Relaxed structures from a DFT study of these cases:
- C on O's site with added H near the interface of amorphous Al2O3 on amorphous In3GaZn2O8
- C on O's site near the interface of amorphous Al2O3 on amorphous In3GaZn2O8

They can include metastable forms and reference structures, such as a clean host or a free molecule. Learned potentials proposed many of the starting structures, and made any amorphous part.

A periodic cell (Al52CGa10HIn30O157Zn20, charge +7), relaxed in r2SCAN:
271
Lattice="11 0 0 0 11 0 0 0 26.1985" pbc="T T T"
O 7.615 9.432 0.254
O 0.323 9.976 0.361
In 8.26 3.401 0.465
In 2.666 3.815 0.585
O 5.644 7.171 0.622
Zn 3.524 0.382 0.708
Zn 6.895 0.156 0.789
O 9.24 5.09 1.011
Ga 5.85 5.287 1.003
O 6.043 3.114 1.149
In 0.082 6.011 1.067
In 3.588 7.485 1.125
In 9.439 9.063 1.096
O 1.419 7.657 1.238
O 3.966 5.254 1.389
Zn 0.13 2.627 1.693
O 3.279 9.718 1.747
O 9.302 2.235 1.841
O 3.273 2.111 1.857
Zn 1.371 9.592 2.084
O 1.063 4.271 2.248
O 9.734 7.381 2.36
O 5.922 0.1 2.481
O 0.892 0.874 2.607
O 6.654 5.651 2.726
Zn 8.582 5.705 2.714
O 8.938 10.418 2.704
In 5.339 2.117 2.815
O 4.146 7.328 3.21
Zn 4.201 5.199 3.337
Ga 10.373 0.22 3.519
Ga 2.352 1.676 3.466
In 4.452 9.662 3.477
Zn 8.963 2.82 3.635
O 0.249 9.495 3.794
O 7.227 2.044 3.905
O 9.616 4.606 4.139
Ga 10.187 7.897 4.076
O 3.701 0.621 4.184
O 4.751 3.578 4.225
In 7.37 10.81 4.235
In 0.752 4.621 4.33
In 6.38 6.96 4.44
Zn 2.555 7.291 4.357
O 6.195 9.053 4.403
O 0.624 6.836 4.592
O 10.087 1.571 4.724
O 2.727 5.4 4.745
O 1.794 2.756 4.889
O 8.633 7.338 4.954
O 3.048 9.009 5.145
Zn 1.287 9.658 5.456
In 6.476 2.947 5.623
O 6.878 5.04 5.603
O 8.78 10.319 5.807
Zn 4.39 0.723 5.951
O 6.378 0.701 6.01
In 3.455 4.096 6.089
In 8.952 5.169 6.092
O 5.253 6.969 6.241
Zn 1.288 1.85 6.591
In 9.465 1.143 6.674
O 4.644 2.523 6.699
Zn 0.818 6.814 6.688
O 10.757 8.45 6.748
O 0.737 10.983 6.688
O 8.341 3.102 6.817
O 0.023 5.048 6.809
In 8.548 8.494 6.83
In 4.137 8.465 6.948
Zn 6.17 5.663 7.363
O 4.29 10.507 7.507
O 2.2 3.272 7.636
O 8.331 6.527 7.58
O 2.287 7.685 7.649
In 6.478 0.05 8.016
O 6.797 8.978 7.968
Ga 0.263 9.691 8.008
O 10.926 1.96 8.149
O 4.344 4.904 8.063
O 8.385 0.903 8.466
In 0.416 3.96 8.625
In 4.013 2.795 8.707
In 7.762 2.942 8.877
O 5.831 1.788 9.151
O 6.778 4.833 9.195
O 9.773 9.517 9.159
Zn 8.502 5.856 9.35
O 1.407 10.023 9.386
In 3.421 10.474 9.418
Zn 1.987 7.616 9.492
Zn 0.936 1.077 9.619
O 9.529 4.211 9.661
O 4.391 8.726 9.782
O 2.87 1.392 9.861
In 4.829 5.474 10.021
In 6.581 8.459 9.981
In 8.997 0.194 10.384
O 7.032 10.427 10.465
O 1.32 3.996 10.614
O 0.394 7.193 10.566
O 8.408 7.356 10.571
Ga 9.992 8.356 10.638
O 4.395 3.544 10.799
O 3.02 6.501 10.76
O 7.885 2.162 10.997
O 10.638 1.387 11.092
Zn 5.924 2.306 11.1
O 5.835 6.856 11.247
Ga 2.748 3.248 11.644
In 9.386 3.445 11.625
In 1.315 5.757 11.852
In 3.996 7.98 11.888
O 9.598 9.64 11.922
O 2.496 9.534 12.147
Zn 7.595 6.468 12.194
Zn 6.655 10.875 12.266
O 5.2 9.583 12.499
O 2.302 1.69 12.571
O 5.357 1.387 12.784
Ga 0.475 1.515 12.752
O 8.301 4.805 12.794
H 1.768 9.219 12.768
In 3.642 0.123 12.927
O 2.754 4.582 12.942
O 10.802 3.212 13.154
O 7.748 7.806 13.582
Ga 8.841 9.275 13.56
O 0.23 5.917 13.659
Zn 4.349 5.164 13.823
O 4.247 7.23 13.893
O 7.505 10.574 13.945
O 0.844 8.662 14.032
O 10.892 0.54 14.14
O 5.865 3.982 14.077
In 5.958 8.617 14.261
Ga 6.012 2.163 14.354
Al 7.718 4.273 14.405
Al 10.854 4.393 14.45
O 7.847 2.429 14.458
O 4.413 10.337 14.849
Al 0.648 7.162 14.87
Al 0.499 10.075 15.001
O 2.274 10.859 14.997
In 9.018 0.856 15.187
O 9.632 9.68 15.191
C 3.238 10.036 15.285
O 9.379 4.421 15.406
O 7.291 5.58 15.578
O 2.051 6.566 15.719
Al 3.717 7.288 15.811
O 0.864 4.149 15.903
O 4.148 5.462 15.897
O 3.007 8.96 15.864
O 5.434 1.537 16.043
O 10.329 7.15 16.064
O 5.596 7.549 16.062
O 2.981 3.067 16.278
Al 2.467 4.916 16.344
Al 8.785 6.27 16.353
O 10.508 2.045 16.505
Al 5.785 5.67 16.512
Al 1.259 2.53 16.575
Al 9.802 8.777 16.81
O 0.387 9.728 16.777
O 7.902 0.243 16.868
O 8.202 7.982 16.87
Al 4.539 2.749 17.046
Al 6.136 0.269 17.096
Al 9.663 3.582 17.103
O 5.716 4.018 17.366
O 5.519 9.683 17.429
Al 6.577 8.11 17.52
O 8.122 2.868 17.697
O 8.952 5.162 17.786
O 3.767 7.546 17.813
O 2.306 5.12 18.142
O 6.574 6.237 18.06
O 2.813 10.341 18.138
Al 7.26 4.376 18.201
Al 8.076 1.266 18.32
O 1.5 2.22 18.328
Al 4.086 9.184 18.361
Al 1.089 9.615 18.38
O 4.146 1.881 18.511
O 6.43 0.861 18.803
Al 2.642 0.935 18.949
O 10.486 3.452 18.882
Al 2.602 6.755 18.86
O 10.089 9.036 18.875
O 1.339 7.982 18.995
Al 1.112 4.327 19.221
O 9.411 0.82 19.313
Al 10.966 1.723 19.321
O 6.785 8.4 19.265
O 0.892 0.075 19.414
O 0.127 5.753 19.459
Al 9.448 5.054 19.798
Al 7.214 6.696 19.758
Al 10.686 7.452 19.822
O 7.54 4.643 19.928
Al 5.123 1.495 20.002
O 8.948 6.811 19.983
Al 9.48 10.203 20.112
O 4.51 9.175 20.155
O 3.383 6.582 20.443
Al 6.344 9.662 20.45
O 3.358 0.822 20.568
O 1.939 4.099 20.805
O 5.917 6.267 20.899
O 0.555 1.825 21
O 5.963 2.726 21.001
O 7.992 10.062 20.975
O 5.676 0.225 21.203
Al 0.999 0.06 21.305
Al 4.779 7.585 21.304
Al 6.156 4.527 21.378
O 2.095 9.652 21.422
O 9.852 4.576 21.479
O 0.143 7.436 21.542
Al 3.781 10.312 21.497
Al 2.952 5.349 21.622
O 10.449 10.255 21.552
O 6.197 8.648 21.982
Al 1.375 2.92 22.05
O 4.378 4.47 22.214
Al 6.596 1.545 22.323
Al 1.689 8.066 22.349
Al 0.061 5.708 22.397
O 3.61 8.125 22.569
O 8.249 2.202 22.682
O 1.824 6.169 22.692
Al 7.62 9.491 22.651
O 7.224 4.76 22.84
Al 8.889 4.045 22.916
O 2.752 2.342 23.039
O 1.025 0.354 23.113
O 0.54 3.883 23.211
O 3.985 10.827 23.244
Al 10.571 10.032 23.326
Al 4.171 3.279 23.512
O 9.075 8.907 23.462
O 6.998 10.989 23.475
O 5.612 2.248 23.681
O 9.802 5.832 23.658
Al 2.574 0.726 23.785
O 0.805 8.789 23.853
O 5.055 6.374 24.08
Al 6.613 5.706 24.23
Al 4.171 7.829 24.217
Al 8.678 1.538 24.292
Al 5.406 10.754 24.325
Al 9.31 7.347 24.357
O 9.964 0.31 24.569
O 9.37 3.298 24.611
O 7.611 7.094 24.799
O 5.401 9.048 24.794
Al 0.12 3.704 24.892
O 4.068 3.328 25.29
O 2.849 7.984 25.369
O 2.238 0.419 25.454
Al 0.463 0.544 25.622
Al 5.716 2.502 25.591
O 6.656 4.572 25.596
Al 1.083 8.385 25.622
O 7.509 1.681 25.652
O 5.171 0.69 25.838
O 1.093 4.866 25.796
O 10.353 7.647 25.781
Al 6.596 8.181 25.779
O 0.478 2.286 25.957

A periodic cell (Al52CGa10HIn30O157Zn20, charge +7), relaxed in HSE06:
271
Lattice="11 0 0 0 11 0 0 0 26.1985" pbc="T T T"
O 7.627 9.487 0.17
O 0.247 9.963 0.309
In 8.178 3.34 0.517
Zn 3.467 0.387 0.639
In 2.73 3.873 0.581
O 5.633 7.403 0.67
Zn 6.867 0.153 0.813
Ga 5.888 5.593 1.035
In 0.047 5.997 1.021
O 6.085 2.849 1.071
O 9.276 4.966 1.104
In 3.531 7.56 1.075
In 9.385 9.047 1.089
O 1.365 7.652 1.158
O 4.031 5.316 1.348
Zn 0.095 2.693 1.625
O 3.215 9.763 1.722
O 3.262 2.113 1.814
O 9.295 2.186 1.886
Zn 1.311 9.598 2.008
O 1.056 4.3 2.218
O 9.673 7.399 2.353
O 5.881 0.085 2.501
O 0.848 0.898 2.535
Zn 8.56 5.719 2.727
O 8.844 10.412 2.708
In 5.324 2.093 2.799
O 6.614 5.782 2.797
O 4.031 7.395 3.126
Zn 4.272 5.318 3.324
Ga 10.296 0.286 3.398
Ga 2.325 1.63 3.385
In 4.408 9.663 3.441
Zn 8.964 2.784 3.683
O 0.18 9.538 3.665
O 7.201 2.041 3.941
Ga 10.144 7.943 4.085
O 3.67 0.646 4.215
O 4.777 3.605 4.152
O 9.538 4.594 4.167
In 0.693 4.661 4.281
Zn 2.46 7.291 4.27
In 7.329 10.806 4.295
O 6.127 9.099 4.408
O 0.565 6.808 4.469
In 6.485 7.079 4.615
O 2.721 5.404 4.679
O 10.079 1.492 4.772
O 1.728 2.734 4.774
O 8.611 7.413 5.012
O 3.002 8.997 5.067
Zn 1.231 9.761 5.276
In 6.453 3 5.606
O 6.834 5.134 5.734
In 3.297 3.864 5.803
O 8.682 10.372 5.941
Zn 4.358 0.726 6.021
O 6.326 0.723 6.053
In 8.932 5.186 6.108
O 5.224 7.146 6.347
O 10.934 8.607 6.383
Zn 1.253 1.78 6.507
O 0.108 4.958 6.649
In 9.33 1.18 6.737
O 4.66 2.627 6.682
Zn 0.551 6.826 6.664
O 8.263 3.099 6.83
O 1.341 10.9 6.777
In 3.925 8.558 6.894
In 8.808 8.62 7.073
Zn 5.803 5.616 7.358
O 2.19 3.251 7.516
O 9.085 6.615 7.582
O 4.317 10.497 7.646
O 2.087 7.998 7.849
Ga 0.749 9.508 7.929
In 6.473 0.032 8.029
O 10.895 1.929 7.994
O 6.983 9.018 8.197
O 4.189 5.053 8.316
In 0.41 3.933 8.516
O 8.334 0.908 8.622
In 3.979 2.96 8.666
O 10.078 9.293 8.807
In 7.668 2.972 8.901
O 6.797 4.923 9.035
O 5.721 1.791 9.136
Zn 8.508 5.9 9.225
Zn 0.769 1.015 9.531
O 1.496 10.17 9.548
O 9.518 4.197 9.571
In 3.479 10.741 9.587
Zn 2.279 7.793 9.761
O 2.737 1.658 9.872
In 4.944 5.471 10.193
In 6.614 8.582 10.181
O 4.274 8.97 10.219
O 8.546 7.422 10.436
Ga 10.151 8.412 10.435
O 1.291 4.065 10.505
In 8.706 0.349 10.666
O 0.596 7.323 10.716
O 6.764 10.57 10.72
O 4.418 3.548 10.829
O 10.509 1.493 11.011
O 7.775 2.33 11.013
O 3.191 6.56 11.015
Zn 5.817 2.176 11.145
O 6.038 6.854 11.258
Ga 2.666 3.077 11.411
In 9.42 3.495 11.539
O 9.621 9.694 11.666
In 1.416 5.718 11.848
Zn 8.015 6.574 12.076
In 4.234 7.99 12.149
O 2.174 1.623 12.524
Ga 0.353 1.475 12.669
Zn 6.205 10.779 12.652
O 8.399 4.854 12.767
O 2.695 4.313 12.889
O 5.211 1.492 12.964
O 5.825 8.991 12.96
O 10.724 3.177 13.15
O 3.04 9.485 13.269
Ga 9.021 9.512 13.436
O 8.368 7.773 13.581
H 1.609 8.89 13.637
O 7.895 10.981 13.555
Zn 4.29 4.904 13.738
O 0.304 5.908 13.668
O 10.655 0.305 13.815
O 4.451 6.837 13.926
O 5.947 4.02 14.098
O 0.812 8.746 14.205
In 3.247 1.471 14.269
Ga 6.197 2.214 14.339
In 6.474 7.647 14.332
Al 7.788 4.356 14.356
Al 10.898 4.357 14.422
C 3.551 9.661 14.447
O 7.956 2.583 14.552
O 4.225 10.699 14.711
Al 0.637 7.117 14.933
In 8.987 0.891 15.142
Al 0.433 10.313 15.132
O 9.615 9.735 15.264
O 1.604 0.738 15.414
O 3.339 8.847 15.383
O 9.454 4.546 15.451
O 7.307 5.702 15.482
O 2.069 6.455 15.65
O 0.974 3.889 15.765
Al 3.751 7.15 15.757
O 5.537 1.513 15.994
O 3.191 2.903 15.963
O 4.149 5.338 15.989
O 10.377 7.144 16.14
O 5.595 7.41 16.161
Al 2.467 4.775 16.274
Al 1.147 2.161 16.364
Al 8.86 6.224 16.364
O 10.332 2.004 16.451
Al 5.794 5.582 16.556
O 7.878 0.215 16.821
O 8.202 7.927 16.83
Al 9.801 8.771 16.823
O 0.422 9.642 16.791
Al 6.134 0.195 17.05
Al 4.636 2.707 16.985
Al 9.634 3.534 17.122
O 5.807 3.951 17.347
O 5.555 9.603 17.396
Al 6.606 8.045 17.539
O 3.654 7.538 17.698
O 8.118 2.837 17.78
O 8.932 5.118 17.806
O 1.485 2.086 18.135
O 2.266 5.035 18.064
O 6.593 6.155 18.097
O 2.828 10.28 18.064
Al 8.064 1.203 18.283
Al 7.275 4.332 18.278
Al 4.088 9.133 18.265
O 4.147 1.885 18.435
Al 1.141 9.556 18.359
O 6.407 0.799 18.764
Al 2.65 0.892 18.823
O 10.525 3.394 18.825
Al 2.564 6.693 18.78
O 10.043 8.974 18.837
O 1.315 7.925 18.983
O 9.429 0.762 19.239
Al 10.994 1.656 19.229
Al 1.09 4.292 19.177
O 6.782 8.331 19.266
O 0.906 0.009 19.364
O 0.109 5.713 19.436
Al 9.441 5.035 19.814
Al 7.21 6.642 19.794
Al 10.672 7.421 19.8
Al 5.103 1.475 19.948
O 7.546 4.619 19.991
O 8.942 6.777 19.993
O 4.496 9.132 20.078
Al 9.471 10.164 20.057
O 3.384 6.516 20.346
Al 6.324 9.64 20.392
O 3.351 0.802 20.455
O 1.934 4.064 20.752
O 0.585 1.79 20.907
O 5.898 6.227 20.917
O 7.972 10.056 20.909
O 5.931 2.7 20.98
O 5.631 0.191 21.144
Al 1.004 0.017 21.231
Al 4.753 7.565 21.221
Al 6.123 4.497 21.428
O 2.117 9.616 21.382
Al 3.787 10.323 21.402
O 9.843 4.543 21.475
O 0.134 7.405 21.513
O 10.452 10.21 21.48
Al 2.941 5.321 21.569
O 6.175 8.629 21.913
Al 1.358 2.885 22
O 4.353 4.453 22.222
Al 6.579 1.516 22.294
Al 1.68 8.033 22.308
Al 0.051 5.679 22.372
O 3.599 7.999 22.524
O 1.807 6.129 22.637
Al 7.597 9.475 22.582
O 8.218 2.205 22.653
Al 8.864 4.057 22.92
O 7.176 4.735 22.912
O 1.004 0.332 23.022
O 2.735 2.312 23
O 0.54 3.849 23.18
O 3.944 10.793 23.164
Al 10.558 10.022 23.256
O 9.057 8.904 23.39
O 6.953 10.957 23.386
Al 4.147 3.241 23.505
O 9.776 5.83 23.615
Al 2.538 0.685 23.718
O 5.573 2.185 23.654
O 0.775 8.767 23.802
O 5.017 6.308 24.237
Al 4.146 7.773 24.183
Al 5.372 10.713 24.223
Al 8.698 1.568 24.251
Al 6.603 5.699 24.313
Al 9.289 7.356 24.298
O 9.957 0.309 24.483
O 9.358 3.31 24.581
O 5.379 9.017 24.674
O 7.588 7.14 24.751
Al 0.118 3.669 24.861
O 4.081 3.267 25.282
O 2.816 8.001 25.32
O 2.181 0.393 25.384
Al 0.414 0.524 25.578
O 7.51 1.653 25.572
Al 5.668 2.324 25.571
Al 1.031 8.372 25.574
O 10.31 7.624 25.74
Al 6.587 8.258 25.702
O 5.136 0.572 25.774
O 1.096 4.815 25.785
O 6.741 4.757 25.809
O 0.406 2.249 25.921

A periodic cell (Al52CGa10HIn30O157Zn20, charge +7), relaxed in HSE06:
271
Lattice="11 0 0 0 11 0 0 0 26.1985" pbc="T T T"
O 7.599 9.445 0.241
O 0.297 9.985 0.335
In 8.241 3.404 0.452
In 2.679 3.831 0.591
O 5.615 7.219 0.608
Zn 3.51 0.397 0.703
Zn 6.867 0.156 0.797
O 9.258 5.068 0.999
Ga 5.844 5.352 0.995
In 0.074 6.013 1.023
O 6.048 3.102 1.129
In 3.565 7.511 1.11
In 9.418 9.076 1.066
O 1.396 7.661 1.212
O 3.97 5.271 1.381
Zn 0.118 2.622 1.658
O 3.252 9.729 1.739
O 9.284 2.258 1.837
O 3.26 2.123 1.867
Zn 1.344 9.633 2.061
O 1.055 4.271 2.227
O 9.707 7.394 2.308
O 5.881 0.136 2.481
O 0.875 0.877 2.61
O 6.652 5.705 2.712
Zn 8.584 5.695 2.686
O 8.915 10.425 2.685
In 5.341 2.148 2.801
O 4.088 7.348 3.184
Zn 4.179 5.21 3.336
Ga 10.344 0.23 3.497
Ga 2.341 1.674 3.474
In 4.407 9.67 3.467
Zn 8.943 2.801 3.64
O 0.213 9.503 3.783
O 7.203 2.042 3.921
Ga 10.161 7.899 4.013
O 9.601 4.597 4.123
O 3.639 0.58 4.205
O 4.739 3.582 4.213
In 7.344 10.812 4.227
In 0.737 4.609 4.296
Zn 2.48 7.287 4.278
O 6.171 9.065 4.312
In 6.416 6.991 4.433
O 0.575 6.82 4.534
O 10.071 1.55 4.734
O 2.706 5.396 4.739
O 1.762 2.762 4.881
O 8.62 7.37 4.919
O 2.942 8.985 5.135
Zn 1.183 9.675 5.484
In 6.427 2.933 5.627
O 6.866 5.019 5.585
O 8.758 10.32 5.802
Zn 4.375 0.666 5.961
O 6.363 0.698 6.008
In 3.436 4.138 6.117
In 8.926 5.114 6.07
O 5.399 7.071 6.268
Zn 1.26 1.911 6.602
Zn 0.799 6.796 6.613
In 9.445 1.135 6.678
O 4.573 2.494 6.659
O 10.98 5.033 6.746
O 0.746 0.016 6.782
O 8.296 3.075 6.816
In 8.588 8.473 6.798
O 10.805 8.477 6.772
In 4.001 8.357 6.87
Zn 6.208 5.669 7.352
O 8.389 6.504 7.544
O 4.33 10.372 7.464
O 2.418 7.202 7.566
O 2.192 3.337 7.661
In 6.512 0.021 7.981
O 4.43 4.854 8.042
O 10.894 2.075 8.127
O 6.997 9.018 8.058
Ga 0.302 9.707 8.066
O 8.406 0.895 8.483
In 0.397 4.082 8.579
In 4.023 2.768 8.677
In 7.782 2.933 8.882
O 5.829 1.741 9.12
O 6.815 4.823 9.199
O 1.664 9.447 9.214
Zn 8.517 5.878 9.339
O 9.919 9.582 9.283
Zn 1.992 7.503 9.412
In 3.433 10.412 9.354
O 2.827 1.307 9.71
Zn 0.933 1.507 9.685
O 9.556 4.234 9.683
O 4.517 8.786 9.874
In 4.862 5.45 10.01
In 6.639 8.488 10.026
In 9.026 0.186 10.411
O 0.361 7.059 10.543
O 1.344 3.922 10.593
O 8.442 7.367 10.579
O 7.098 10.436 10.558
Ga 10.056 8.328 10.695
O 4.393 3.499 10.755
O 3.056 6.478 10.752
O 7.896 2.197 10.978
O 10.64 1.388 11.126
Zn 5.932 2.251 11.072
O 5.858 6.831 11.239
In 9.37 3.474 11.64
Ga 2.784 3.252 11.664
In 1.338 5.727 11.838
In 4.023 7.982 11.862
O 9.65 9.604 11.971
Zn 7.614 6.483 12.202
O 2.524 9.52 12.19
Zn 6.661 10.868 12.334
O 2.314 1.658 12.512
O 5.216 9.571 12.569
O 5.354 1.39 12.8
Ga 0.487 1.524 12.784
O 8.314 4.819 12.825
H 1.808 9.203 12.816
O 2.774 4.578 12.934
In 3.658 0.102 12.959
O 10.801 3.222 13.157
O 7.74 7.828 13.595
Ga 8.854 9.279 13.588
O 0.267 5.91 13.658
Zn 4.356 5.178 13.844
O 4.247 7.222 13.896
O 7.576 10.617 13.969
O 5.872 3.992 14.092
O 0.857 8.661 14.055
O 10.909 0.549 14.171
In 5.942 8.565 14.274
Ga 6.021 2.177 14.366
Al 7.72 4.281 14.426
O 7.851 2.446 14.483
Al 10.853 4.404 14.458
Al 0.657 7.158 14.877
O 4.408 10.342 14.884
Al 0.505 10.069 15.024
O 2.277 10.849 15.024
In 9.021 0.862 15.197
O 9.649 9.679 15.217
C 3.24 10.035 15.31
O 9.386 4.444 15.428
O 7.291 5.577 15.607
O 2.053 6.565 15.739
Al 3.713 7.287 15.831
O 0.873 4.151 15.9
O 4.146 5.466 15.92
O 3.015 8.959 15.883
O 5.434 1.55 16.051
O 10.329 7.141 16.062
O 5.595 7.547 16.082
O 2.978 3.08 16.303
Al 2.464 4.92 16.367
Al 8.79 6.263 16.372
O 10.504 2.065 16.509
Al 5.782 5.669 16.536
Al 1.254 2.543 16.592
Al 9.816 8.764 16.814
O 0.397 9.708 16.797
O 7.899 0.267 16.873
O 8.214 7.976 16.89
Al 6.137 0.283 17.106
Al 4.537 2.752 17.061
Al 9.666 3.589 17.121
O 5.713 4.021 17.388
O 5.531 9.69 17.444
Al 6.586 8.11 17.532
O 8.127 2.883 17.721
O 8.954 5.165 17.81
O 3.768 7.544 17.828
O 6.575 6.237 18.074
Al 7.26 4.385 18.215
O 2.287 5.13 18.163
O 2.811 10.326 18.159
Al 8.079 1.276 18.326
O 1.503 2.178 18.319
Al 4.094 9.182 18.366
Al 1.089 9.605 18.401
O 4.146 1.867 18.515
O 6.434 0.876 18.808
O 10.511 3.454 18.879
Al 2.602 6.762 18.875
O 10.093 9.033 18.891
Al 2.644 0.92 18.955
O 1.336 7.976 19.02
Al 1.094 4.356 19.246
O 9.42 0.826 19.307
Al 10.98 1.72 19.317
O 6.766 8.393 19.276
O 0.889 0.064 19.431
O 0.103 5.765 19.48
Al 9.429 5.075 19.812
Al 7.203 6.696 19.773
Al 10.674 7.463 19.84
O 7.53 4.655 19.942
Al 5.12 1.496 20.005
O 8.933 6.824 20.001
Al 9.485 10.215 20.109
O 4.505 9.18 20.162
O 3.385 6.584 20.453
Al 6.338 9.667 20.45
O 3.363 0.818 20.57
O 1.932 4.116 20.815
O 5.91 6.271 20.916
O 0.569 1.829 20.997
O 5.945 2.736 21.007
O 7.991 10.062 20.96
O 5.683 0.233 21.2
Al 0.992 0.068 21.314
Al 4.777 7.593 21.309
Al 6.143 4.532 21.395
O 2.084 9.662 21.439
O 9.84 4.58 21.483
Al 3.771 10.308 21.496
Al 2.947 5.361 21.636
O 0.131 7.443 21.556
O 10.44 10.27 21.555
O 6.193 8.66 21.979
Al 1.372 2.93 22.05
O 4.366 4.476 22.233
Al 6.587 1.555 22.318
Al 0.052 5.711 22.398
Al 1.677 8.073 22.353
O 3.602 8.136 22.565
Al 7.614 9.506 22.638
O 8.232 2.219 22.675
O 1.813 6.182 22.693
Al 8.876 4.06 22.921
O 7.208 4.767 22.856
O 2.741 2.349 23.044
O 1.009 0.366 23.127
O 0.534 3.894 23.206
O 3.978 10.838 23.234
Al 10.552 10.03 23.319
O 9.063 8.911 23.446
O 6.998 0.001 23.463
Al 4.164 3.274 23.517
O 5.595 2.234 23.682
O 9.786 5.837 23.65
Al 2.569 0.728 23.777
O 0.792 8.801 23.849
O 5.052 6.402 24.082
Al 6.603 5.727 24.236
Al 4.163 7.851 24.213
Al 8.661 1.547 24.277
Al 9.299 7.355 24.339
Al 5.404 10.777 24.304
O 9.937 0.31 24.545
O 9.362 3.303 24.598
O 7.601 7.119 24.788
O 5.391 9.073 24.773
Al 0.114 3.692 24.882
O 4.068 3.326 25.292
O 2.231 0.422 25.443
O 2.837 8.001 25.361
Al 0.453 0.539 25.566
O 7.496 1.695 25.635
Al 5.702 2.481 25.595
O 6.663 4.632 25.626
Al 1.067 8.396 25.614
O 5.162 0.685 25.83
O 1.095 4.837 25.794
O 10.341 7.654 25.759
Al 6.58 8.204 25.756
O 0.451 2.267 25.929
